Computed values

Ga$_5$Al$_2$As$_3$Sb$_4$ (space group R3m, no. 160), on the lattice of Ga5Al2P3Sb4 | r2SCAN | mean nearest-neighbour (NN) spacing: 2.501 Å | average As-site bond length (4 nearest neighbors): 2.482 Å
MnPd3Zn4 (space group P4/mmm), +2% biaxial strain in the (001) plane | MACE-MPA-0 (machine-learned potential) | volume: 14.5 Å³ per atom